A sheet of PbMn2Br6 [C2/m] (1 layer) was studied in HSE06+D3(BJ), where its largest atomic spin magnetic moment equals 4.664 μ_B.
Within vdW-DF-cx+U+SOC, Zn3NiO4 [Cmmm] (remark: not the ground state) is found to have a largest atomic spin magnetic moment of 1.775 μ_B and a largest absolute orbital contribution to an atom's magnetic moment of 0.186 μ_B.